DFT results

| compound | space group | system | theory | remark | result | observed |
|---|---|---|---|---|---|---|
| IrMnSrAs2 | F222 | +0.8% [001] uniaxial strain | DFT-PBEsol | - | computed band gap 0.00 eV | - |
| NiTeBr | C2/m | - | TPSS | - | computed band gap 0.00 eV | - |
| Sn2PbTe3 | Immm | - | DFT-HSE06 | - | computed smallest direct gap 0.465 eV | - |
| MoW2NbS8 | P3m1 | -2.4% [1-100] uniaxial strain | HSE12 | - | computed band gap 0.00 eV | - |
| AlAg5NiRu | Pmm2 | - | SevenNet-l3i5 (machine-learned potential) | - | volume 16.1 Å³/atom | - |
| Cd4Au5 | I4/mmm | cell parameters taken from Au5Ag4 | DFT-PBEsol | - | density of states within about 0.2 eV of the Fermi level 0.280 states/eV per atom | - |
| BeCd6S3Te4 | R3m | pressurized to 8 GPa | PET-OMat-S (machine-learned potential) | - | volume 26.0 Å³/atom | - |
| AuSn | Pm-3m | - | DFT-HSE06 | - | computed band gap 0.00 eV | AuSn (B8_1, P63/mmc): band gap 0 eV (a metal, no gap) |
| SrGaSiH | P3m1 | -2.4% biaxial strain in the (10-10) plane | rev-vdW-DF2 | - | computed band gap 0.28 eV | - |
| HgSrBaP2 | Cmc2_1 | - | PBEsol+D3(BJ) | - | computed band gap 0.36 eV | - |
| KAgO2 | C2/c | - | vdW-DF2 | - | formation energy -0.94 eV/atom | - |
| K2Ti4O9 (potassium tetratitanate) | C2/m | pressurized to 4 GPa | r2SCAN+D3(BJ) | doubtful | electron effective mass 2.51 m_e | - |
| GaInRb2As2O | Cm | pressurized to 3 GPa | DFT-PBEsol | - | electron effective mass 0.27 m_e | - |
| CoFe5Mn2 | P3m1 | - | DFT-PBEsol | - | volume 9.9 Å³/atom | - |
| Zn5SeTe4 | I-4 | - | DFT-PBEsol | - | elastic constant C13 42.45 GPa; elastic constant C33 74.41 GPa; elastic constant C44 33.64 GPa; Poisson's ratio (Hill average) 0.297; longitudinal speed of sound in a polycrystal 3.900 km/s; transverse speed of sound in a polycrystal 2.096 km/s | - |
| Mn2SbBi | R-3m | - | PBEsol+SOC | - | computed band gap 0.00 eV | - |
| hcp elemental iron | P6_3/mmc | - | WC | - | density of states within about 0.2 eV of the Fermi level 1.173 states/eV per atom; mean Fermi velocity 3.698 10⁵ m/s | - |
| AsS (arsenic(II) sulfide) | C2/c | pressurized to 4.5 GPa | HSE06+D3(BJ) | doubtful | electron effective mass 0.48 m_e | - |
| KBaHgBi | F-43m | - | DFT-PBEsol | - | bulk modulus 24 GPa | - |
| Sc5Ge3 | P6_3/mcm | -3% (0001) biaxial strain | DFT-r2SCAN | - | strain normal to the (0001) plane 1.578 % | - |
| Ag4SiGeS6 | P1 | -2% [100] uniaxial strain | DFT-PBEsol | - | volume 20.8 Å³/atom | - |
| Hg3P2 (mercuric phosphide) | P4_2/nmc | - | MACE-MPA-0 (machine-learned potential) | - | formation energy 0.23 eV/atom | - |
| SnGa2NiAg2La3 | Cm | - | r2SCAN+rVV10 | - | volume 22.8 Å³/atom | - |
| AlIr6Mg5 | Immm | - | DFT-r2SCAN | - | elastic Debye temperature 357.9 K | - |